crystal; case; theory; remark; result
amorphous indium germanium tin silicon oxide (Ge/(In+Ge+Sn+Si) = 0.22, Sn/(In+Ge+Sn+Si) = 0.13, Si/(In+Ge+Sn+Si) = 0.08); -; r2SCAN+rVV10; "a learned potential made the glass; this method failed its lab check; its conductivities tend to be low"; "AF thermal conductivity at 300 K 0.680 W m⁻¹ K⁻¹; thermal diffusivity κ/(ρc) at 300 K 0.286 mm²/s"
amorphous indium tin germanium zirconium oxide (Sn/(In+Sn+Ge+Zr) = 0.27, Ge/(In+Sn+Ge+Zr) = 0.18, Zr/(In+Sn+Ge+Zr) = 0.13); -; r2SCAN+rVV10; a learned potential made the glass; "vibrational specific heat (harmonic, T = 100 K) 0.170 J/g·K; vibrational specific heat (harmonic, T = 150 K) 0.251 J/g·K; vibrational specific heat (harmonic, T = 200 K) 0.313 J/g·K; vibrational specific heat (harmonic, T = 250 K) 0.360 J/g·K; vibrational specific heat (harmonic, T = 300 K) 0.394 J/g·K; vibrational specific heat (harmonic, T = 400 K) 0.439 J/g·K"
amorphous Ge–As–Se (47 at.% Ge, 16 at.% As and 37 at.% Se); -; r2SCAN+rVV10; a learned potential made the glass; "electronic dielectric constant 14.0; ε_s 20.9"
amorphous Si oxynitride with 23% N; -; r2SCAN+rVV10; "a learned potential made the glass; the cells have voids; this method failed its lab check; its conductivities tend to be low"; "thermal conductivity at 100 K from Allen-Feldman theory 0.442 W m⁻¹ K⁻¹; thermal conductivity at 150 K from Allen-Feldman theory 0.651 W m⁻¹ K⁻¹; thermal conductivity at 200 K from Allen-Feldman theory 0.803 W m⁻¹ K⁻¹; thermal conductivity at 250 K from Allen-Feldman theory 0.917 W m⁻¹ K⁻¹; thermal conductivity at 400 K from Allen-Feldman theory 1.12 W m⁻¹ K⁻¹; thermal conductivity at 500 K from Allen-Feldman theory 1.20 W m⁻¹ K⁻¹"
amorphous GeSeS (atomic ratio Ge:Se:S = 30:30:40); -; r2SCAN with HSE06's shift; a learned potential made the glass; refractive index n at λ = 1550 nm 2.199
amorphous HfSrON (25.1 at.% Hf, 15.4 at.% Sr, 47.6 at.% O and 11.9 at.% N); -; r2SCAN+rVV10; a learned potential made the glass; "average Z*(Hf) 4.40 e; average Z*(N) -2.95 e; average Z*(O) -2.41 e; average Z*(Sr) 2.59 e"
amorphous C:H (41 at.% H, density 1.718 g/cm³); -; r2SCAN+rVV10; "a learned potential made the glass; this method failed its lab check; its conductivities tend to be low"; "thermal conductivity at 100 K from Allen-Feldman theory 0.369 W m⁻¹ K⁻¹; thermal conductivity at 150 K from Allen-Feldman theory 0.563 W m⁻¹ K⁻¹; thermal conductivity at 200 K from Allen-Feldman theory 0.725 W m⁻¹ K⁻¹; thermal conductivity at 250 K from Allen-Feldman theory 0.859 W m⁻¹ K⁻¹; thermal conductivity at 400 K from Allen-Feldman theory 1.14 W m⁻¹ K⁻¹; thermal conductivity at 500 K from Allen-Feldman theory 1.25 W m⁻¹ K⁻¹"
amorphous Si3N4; Be on Si's site, mean over sites; HSE06 hybrid DFT; "this method missed its lab check in oxides; a learned potential made the glass"; "E_t − E_V, vertical transition -1 → -2 2.33 eV; vertical trap depth below the conduction band edge for q = -1 → -2 1.88 eV"